First-principles data

Within DD-PBE0 on HSE06 geometries, the S–vacancy complex (S<sub>As</sub>–V<sub>Ga</sub>) in cubic GaAs (charge 0, spin 1, about Cs symmetry, nucleus: As with 3 Ga at 2.44 to 2.46 Å, with the most spin, mean of 2 alike) (remark: the ground state is unsure) is found to have a C<sub>Q</sub>(⁷⁵As) of 51.6 MHz and a local spin population from Voronoi analysis of 0.373 electrons.